Computed values

Ac₄N₂O₃ (C2/m) by AM05 (remark: doubtful) => orientationally averaged effective hole mass (harmonic average) 2.287 m_0
Cu₂Pt₃La (P6/mmm) by DFT-PBEsol => cell volume per atom 17.0 Å3/atom
In2PbCl6 (R3) by vdW-DF-C09 (remark: without LO-TO splitting) => top zone-centre optical mode 286 cm-1
Ga₂In₂BN₅ (I4̄m2) by MACE-MPA-0 (machine-learned potential) => lowest optical-branch frequency at the BZ center (negative for an imaginary mode) -367.3 cm-1
SnZrO₄ (Cmmm), at 4 GPa by PET-OMAD-S (machine-learned potential) => cell volume per atom 12.2 Å3/atom
NbHf₃N₃ (R3m) by DFT-PBEsol => cell volume per atom 12.7 Å3/atom
AgRaSF (P4/nmm) by DFT-PBEsol (remark: doubtful) => one-third of the trace of the high-frequency dielectric tensor 5.378, n∞ (orientational average) 2.319
Cu₂SiTeS₂ (Cc) by DFT-r2SCAN => mass per unit volume 4.803 g cm⁻³, average nearest-neighbor distance 2.257 angstrom, lattice parameter along the a axis 6.645 angstrom, b-axis length 11.53 angstrom, c-axis lattice parameter 6.639 angstrom, conventional-cell β 109.5 degrees
AlGa₂InP₄ (C2/m) by DFT-r2SCAN => E_f -0.06 eV per atom
Ta2WCu (Fm-3m) by SevenNet-0 (machine-learned potential) => Hill shear modulus 18.74 GPa, isotropic Young's modulus in the Voigt–Reuss–Hill (VRH) scheme 54.54 GPa, elastic tensor component C11 214.4 GPa, elastic tensor component C12 196.3 GPa, elastic tensor component C44 30.47 GPa, Voigt-Reuss-Hill Poisson ratio ν_VRH 0.455
InMgBr₂Cl (P4/mmm) by AFQMC => cohesive energy 3.172 eV per atom
TiSc₂Se₄ (Cmmm) by DFT (LDA) (remark: doubtful: the smearing may have much effect on the result) => largest on-site spin moment 0.000 μB
BeNa₂GeSe₃S (P1), -0.75% biaxial strain in the (001) plane by PET-OMat-S (machine-learned potential) => cell volume per atom 23.8 Å3/atom
TaNi6Cd (P4/mmm) by HISS => cell volume per atom 12.1 Å3/atom
MgAu₂SiSe₂Te₂ (C2) by AM05 => cell volume per atom 27.0 Å3/atom
Pt₂VHf (Imma) by DFT (LDA) => density of electronic states g(E) within roughly 0.4 eV on either side of the Fermi level 0.790 states/eV per atom